[PBEsol on r2SCAN+rVV10 geometries] vacuum-separated ZrO2 (011) slab containing 5 cation planes and constructed from the non-centrosymmetric orthorhombic structure (space group Pca2_1), polar axis c, bare (remark: not checked against measurements): polymorph energy of the bulk from which the slab was cut, measured from the monoclinic (P21/c) bulk = 52.3 meV per cation
[PBEsol on r2SCAN+rVV10 geometries] slab model of the tetragonal Hf0.5Zr0.5O2 (101) surface (P42/nmc, free-standing, 5 cation layers), indexed on a 3.6 × 3.6 × 5.2 Å cell, Hf and Zr in alternate planes, with 3 NH3 taken up on each face per 45 Å² cell (remark: not checked against measurements): polymorph energy of the bulk from which the slab was cut, measured from the monoclinic (P21/c) bulk = 106.6 meV per cation
[r2SCAN on r2SCAN+rVV10 geometries] cubic-derived (Fm-3m) HfO2 (111) film with 5 layers of metal ions and vacuum on both sides, with 4 H2O taken up on each face per 44 Å² cell (remark: not checked against measurements): polymorph energy of the bulk from which the slab was cut, measured from the monoclinic (P21/c) bulk = 233.2 meV per cation